Simulation summary

DD-r2SCAN predicts that a vacancy of C next to a vacancy of C in 4H-SiC in P63mc (on the quasi-cubic site of C and the quasi-cubic site of C, net spin 1 μB at charge +1 and 0 μB at charge 0) (remark: from an extrapolated curve; such barriers missed their lab check, and real ones can be far lower) has a classical capture barrier from the configuration-coordinate curves (electron capture at charge +1) of 0.57 eV and a classical capture barrier from the configuration-coordinate curves (hole capture at charge 0) of 1.93 eV.
DFT-PBEsol gives the band of the bend of OH bonded to Ga (mixed with the bend of OH bonded to two Ga; the 3rd highest in wavenumber of 4 such; one mode per cell) on hydroxylated (010) β-Ga2O3 (OH coverage: 5.8 nm⁻² terminal, 5.8 nm⁻² bridging) (1.4 nm² supercell) (remark: such values missed their lab check in r2SCAN+rVV10) a harmonic wavenumber of 912 cm-1.
ωB97M-V/SMD//B3LYP-D4 with no outer waters gives the aqueous-phase ligand substitution [Zn(H2O)6]²⁺ + C3H2O4²⁻ → [Zn(C3H2O4)(H2O)4] + 2 H2O (ligand, in any protonation state: malonate) (remark: this method missed its lab check; the method's mean absolute error on like measurements is 8.1 log units) a log10 of the binding constant at 25 °C of 13.0 and a standard Gibbs energy of reaction at 25 °C of -74.3 kJ/mol.
HSE06 on r2SCAN geometries predicts that an O atom (bonded to 1 In and 2 Ga; 2.85 Å from the defect) at interstitial H (charge -1; as H on metal; nearest metals In at 1.8 Å, In at 2.0 Å, Ga at 3.0 Å, Ga at 3.0 Å and In at 3.1 Å) in InGaZnO4 in the amorphous phase (remark: such values missed their lab check; a learned potential made the glass; usually not the lowest form at this charge; includes a lasting rearrangement of the glass) has a quadrupole coupling C_Q of ¹⁷O of 5.54 MHz.
transition-state theory on r2SCAN+rVV10 gives the reaction O-H* + Hf(NEtMe)4 → O-Hf(NEtMe)3* + HNEtMe (Hf(NEtMe)4 = tetrakis(ethylmethylamido)hafnium) on non-crystalline Al2O3 with 7.2 surface OH groups per square nanometer (surface cell area 2.22 nm², p = 10 Pa) (remark: this method missed its lab check on sticking probabilities; an upper limit; includes a surface proton's move; no saddle was found; one patch of a glass that a learned potential made; the slab has a lower form; with estimated vibrations) a log10 of the net rate per site in s⁻¹, ignoring competing reactions (150 °C) of 4.1, a log10 of the net rate per site in s⁻¹, ignoring competing reactions (250 °C) of 4.1, a log10 of the net rate per site in s⁻¹, ignoring competing reactions (350 °C) of 4.0 and a log10 of the net rate per site in s⁻¹, ignoring competing reactions (450 °C) of 4.0.
r2SCAN + a Boltzmann size-effect model predicts that rhombohedral Mg2Ni3P in R-3m (single-crystalline, (0001) top surface, I ∥ [11-20], specularity parameter p = 0 at all surfaces) (remark: not checked against measurements; its bulk resistivity comes from a calculation that missed its lab check) has a thin-film resistivity at 295 K (5 nm thick) of 45.1 μΩ cm, a thin-film resistivity at 295 K (10 nm thick) of 35.2 μΩ cm and a thin-film resistivity at 295 K (20 nm thick) of 30.0 μΩ cm.
r2SCAN + transition-state theory predicts that an O vacancy in amorphous In-Ga-Zn oxide (In:Ga:Zn = 2:3:1) (174-atom sample no. 4) (remark: a learned potential made the glass; not checked against measurements; corrected for the glass's own relaxation) has an activation energy of the defect's diffusivity (charge +2, 100 to 400 °C) of 1.35 eV and a log10 of the diffusivity's Arrhenius prefactor in cm²/s (charge +2, 100 to 400 °C) of -0.5.
r2SCAN+rVV10 predicts that an W(110) substrate with a pseudomorphic Al coating (remark: this method missed its lab check on wetting) has an energy per atom to add monolayer 1 from the unstrained bulk metal (negative if it wets) of -0.94 eV, an energy per atom to add monolayer 2 from the unstrained bulk metal of -0.19 eV, an energy per atom to add monolayer 3 from the unstrained bulk metal of 0.06 eV, a change in surface energy from the first monolayer, against the bulk metal of -2.14 J/m², a binding energy per atom of the first monolayer against free atoms (positive if bound) of 4.68 eV and an energy per atom to bury the first monolayer under the substrate's top layer of 1.13 eV.
DFT-r2SCAN gives an In atom (bonded to 6 O; 3.80 Å from the defect) at an O vacancy holding one H (charge -1; as H on metal; the missing O was bonded to 3 In and 1 Ga; nearest metals Ga at 1.6 Å, In at 1.7 Å, In at 2.3 Å, In at 2.5 Å and Ga at 3.7 Å) in amorphous In-Ga-Zn oxide (In:Ga:Zn = 3:2:1) (remark: such values missed their lab check, which had only other elements; a learned potential made the glass; it may ionize in a larger cell; metals trap two of the electrons, and in HSE06 such forms are almost never as stable as charge +1) a quadrupole coupling C_Q of ¹¹⁵In of 124 MHz and a field-gradient asymmetry η of 0.27.
DFT-r2SCAN gives a Zn atom (bonded to 4 O; 3.05 Å from the defect) at an O vacancy holding one H (charge +1; as H on metal; the missing O was bonded to 3 In; nearest metals In at 2.1 Å, In at 2.3 Å, In at 2.4 Å, In at 2.9 Å and Zn at 3.2 Å) in amorphous InGaZnO_x (In/Ga/Zn molar ratio 10/1/1) (remark: such values missed their lab check; a learned potential made the glass) a quadrupole coupling C_Q of ⁶⁷Zn of 18.2 MHz and a field-gradient asymmetry η of 0.87.
r2SCAN on r2SCAN+rVV10 geometries predicts that the adsorbed product of the step O-HfCl3* + N2H4 → O-HfCl2(NHNH2)* + HCl (earlier: HfCl4 binds at O-H and loses Cl as HCl) on α-cristobalite SiO2(101) with 4.9 single silanols per nm² (coverage 0.61 per nm²) (remark: the product may have lower forms) has a shift of the vacuum level by the adsorbate (relative to the adsorbate-free surface) of 0.01 eV.
DFT-r2SCAN gives interstitial La in LaSi2 in I41/amd a relaxation volume (216-site supercell) of 49.6 Å³, a distance from the defect atom to the nearest Si atom of 2.78 Å and a Bader charge of the La defect atom of 0.90 e.
r2SCAN+rVV10 predicts that one Ta atom on free-standing monolayer 1H-MoS2 with Nb in place of one Mo (at the transition state for passing through) has a shortest Ta-Nb distance of 2.85 Å and a deformation energy of the sheet of 7.60 eV.
CCSD(T)//PBE0-D3(BJ) predicts that the gas-phase reaction Hf(MeCp)(OH)3 → Hf(MeCp)(OH)2 + OH (remark: not checked against measurements) has a bond dissociation enthalpy at 298 K of 520.1 kJ/mol.
ωB97M-V//ωB97X-D3(BJ) predicts that the gas-phase dissociation MoCp(NO) → MoCp + NO (remark: not checked against measurements; a ground state's spin is unsure; spin-contaminated) has a bond dissociation energy at 0 K of 3.12 eV.
PW6B95-D3(BJ)//ωB97X-D3(BJ) predicts that the exchange reaction YCl3(g) + BH3(g) → YHCl2(g) + BH2Cl(g) (remark: not checked against measurements) has a reaction enthalpy at 298 K of 131.5 kJ/mol.
RPBE//rev-vdW-DF2 gives dissociation of adsorbed SiHCl2 into SiHCl* and Cl* on Si-terminated TaSi2(10-12) an activation barrier from the adsorbed reactant of 0.29 eV.
PBE0-D3(BJ) gives gaseous V(NMe2)4 a dipole moment of 0.01 D, a HOMO energy of -5.72 eV, a computed HOMO-LUMO gap of 5.02 eV, a zero-point energy of 858.9 kJ/mol, a standard entropy at 298 K of 589 J/(mol K) and a harmonic wavenumber of the strongest infrared band of 2970 cm-1.
CCSD(T)//ωB97X-D3(BJ) predicts that the gas-phase dissociative ionization e⁻ + SiF(OMe)2 → Si(OMe)2⁺ + F + 2 e⁻ (remark: not checked against measurements) has a thermochemical threshold energy at 0 K of 13.11 eV.
r2SCAN-D4/SMD//B3LYP-D4 predicts that the aqueous oxidation of the Si-Si bond of SiH(OSiH3)2-SiH3 (a cluster model of silicon's native oxide) by HO2⁻ (microsolvated by 3 additional H2O, c(etchant) = 1 mol/L, oxidation in multiple steps) (remark: this method missed its lab check) has a Gibbs energy of the reactant complex relative to the separated reactants (25 °C) of 27.5 kJ/mol, a Gibbs energy of the intermediate relative to the separated reactants (adduct, 25 °C) of -13.5 kJ/mol, a Gibbs energy of the second transition state relative to the separated reactants (Si-O forms, Si-Si breaks and O-O breaks, 25 °C) of -10.6 kJ/mol and a Gibbs energy of the product complex relative to the separated reactants (25 °C) of -549.2 kJ/mol.
ωB97X-D3(BJ) gives gaseous BeCl (name: beryllium monochloride) a Be-Cl distance of 1.816 Å.
ωB97M-V//ωB97X-D3(BJ) predicts that the gas-phase dissociative ionization e⁻ + (SiMeCl2)2 → CH3SiCl2SiCl2⁺ + CH3 + 2 e⁻ (parent molecule: 1,1,2,2-tetrachloro-1,2-dimethyldisilane) (remark: not checked against measurements) has a thermochemical threshold energy at 0 K of 11.05 eV.
rev-vdW-DF2//r2SCAN+rVV10 gives the etch step (*Si)2(*SiF)Si• + CCl4(g) → (*Si)2(*SiF)SiCl + CCl3(g) (the dangling bond taking Cl from CCl4) on Si(100)-(2×1) passivated with one F per dimer atom (two per dimer) (surface unit cell of 1.18 nm²) (remark: r2SCAN+rVV10 missed its lab check on barriers; no saddle was found; semilocal DFT tends to lower or remove radicals' barriers; the barrier from the intact adsorbed state is unknown) an overall barrier (largest rise from any state to a later one, desorption included) of 0.20 eV.
r2SCAN-D4/SMD//B3LYP-D4 gives the aqueous cleavage of the Si-O bond of SiH-O at a corner of the cage Si4O6, whose other corners bear H (a cluster model of hydrogen silsesquioxane) by HF2⁻ (explicit solvation by 3 further H2O, 1 mol dm⁻³ etchant, by an associative mechanism) (remark: this method missed its lab check; rough, as its top isn't a saddle) a Gibbs energy barrier at 25 °C (largest rise from the reactants or any minimum reached first) of 29.8 kJ/mol and a log10 of the Eyring rate per bond in s⁻¹ (25 °C, 1 mol/L of etchant) of 7.6.
r2SCAN-D4/SMD//B3LYP-D4 with no outer waters gives the aqueous equilibrium [InF2(H2O)4]⁺ + F⁻ ⇌ [InF3(H2O)4] (remark: the same calculation in ωB97M-V/SMD missed its lab check; the method's mean absolute error on like measurements is 8.8 log units; a structure keeps a stray imaginary mode) a log10 of the binding constant at 25 °C of 15.0.
HISS gives a Si dangling bond (backed by three Si) with added NH2 near the interface of HfO2 on Si(001) (distance from interface 1 0.6 Å, within Si, upper (001) face adjoining HfO2) (remark: one site in one model; shallow levels aren't counted; a lower structure may be missing; the passivant also bonds to other atoms) a stable charge across the gap of Si of 0.00 e.
PBEsol on r2SCAN geometries predicts that an extra Rh atom in amorphous Ta50Si20N30 (relaxed from the largest voids, mean over sites) (remark: not checked against measurements; a learned potential made the glass; the glass settled further at some sites) has a solution energy (against bulk Rh) of -0.67 eV.
HSE06 on r2SCAN geometries predicts that an O atom (bonded to 1 Ga and 2 Zn at 1.83 to 1.92 Å) in amorphous In-Ga-Zn oxide (In:Ga:Zn = 4:2:3) (defect-free, quenched sample 6) (remark: such values missed their lab check; a learned potential made the glass) has a quadrupole coupling C_Q of ¹⁷O of 3.75 MHz.
transition-state theory on rev-vdW-DF2//r2SCAN+rVV10 gives the reaction Hf(NMe2)4 → Hf(NMe2)3* + NMe2* (Hf(NMe2)4 = tetrakis(dimethylamido)hafnium) at a full inhibitor layer of acetylacetone (enol) (bound by Hacac → C5H7O2* + ½ H2; 2.7 per nm²), less one molecule per cell, on pristine Co(0001) (surface cell area 1.47 nm², p = 10 Pa) (remark: not checked against measurements; an unconfirmed saddle; the inhibitors move aside, over an unknown barrier; the product can fall back, so it assumes a further step that takes 1 s; with estimated vibrations) a log10 of the net rate per site in s⁻¹, ignoring competing reactions (150 °C) of -11.5, a log10 of the net rate per site in s⁻¹, ignoring competing reactions (250 °C) of -12.8 and a log10 of the net rate per site in s⁻¹, ignoring competing reactions (350 °C) of -13.7.
optB88-vdW//r2SCAN+rVV10 predicts that the reaction [C4H9S]* + Ru(chd)(CO)3 → [C4H9S]Ru(chd)(CO)2* + CO (Ru(chd)(CO)3 = tricarbonyl(1,3-cyclohexadiene)ruthenium) at a full inhibitor layer of butanethiol (bound by BuSH → C4H9S* + ½ H2; 5.7 per nm²), less one molecule per cell, on bare Ru(0001) (1.57 nm² cell) (remark: not checked against measurements; the top may be a constrained point on the way into the layer) has a transition-state energy (relative to the separated reactants) of 3.03 eV.
ωB97M-V without VV10//ωB97X-D3(BJ) gives gaseous HfF3(NMe2) (name: (dimethylamido)trifluorohafnium) a dipole moment of 2.75 D.
rev-vdW-DF2 predicts that dissociation of adsorbed AlBr2 into AlBr* and Br* on Al-terminated Al3Ti(110) (remark: this method missed its lab check) has an activation barrier from the adsorbed reactant of 0.33 eV.